## BaNi2In (R-3m)
DFT-r2SCAN results
zz component of the Ba electric-field-gradient tensor in its principal axis system: -13.9 ×10²¹ V/m²
asymmetry parameter of the electric field gradient at Ba: 0.00
Ba quadrupolar coupling constant C$_Q$ (absolute value): 79.1 MHz
position of the highest-frequency peak in the barium NQR spectrum: 39.6 MHz
zz component of the Ni electric-field-gradient tensor in its principal axis system: 4.09 ×10²¹ V/m²
asymmetry parameter of the electric field gradient at Ni: 0.00